Simulation summary

crystal, symmetry, method, result
Pd8Ca, #139, DFT (r2SCAN), average net Bader charge per Ca atom 1.31 e; average net Bader charge per Pd atom -0.16 e
PaFeCsN3, #11, DFT (r2SCAN), hull distance 36 meV per atom; cohesive energy 5.26 eV/atom; mass per unit volume 6.23 g cm⁻³; ΔHf (incl. SOC) -0.924 eV/atom